Calculated properties

## rhombohedral YOF (R-3m), Re on Y's site
HSE06 hybrid DFT results
d_min(Re–O), q = +1: 1.99 angstrom
displacement of Re from the lattice site in charge state +1: 0.25 angstrom
d_min(Re–O), q = 0: 1.95 angstrom
displacement of Re from the lattice site in charge state 0: 0.72 angstrom
d_min(Re–O), q = -1: 1.96 angstrom
displacement of Re from the lattice site in charge state -1: 1.00 angstrom

## wurtzite AlN(0001) thin-film capacitor with its top and bottom Pt(111) electrodes shorted together, 8 cation planes thick, fcc Pt strained to fit the film, single domain, with 1/3 F added for each outermost cation at its top interface, polarized toward the top interface
PBEsol on r2SCAN+rVV10 geometries results
remark: not checked against measurements; an electrode reconstructed; an electrode reconstructed in the reference capacitor; includes any change in the interface's reconstruction
energy change from the stoichiometric interface (relative to F2 at 0 K, uncorrected): -1.75 eV per F added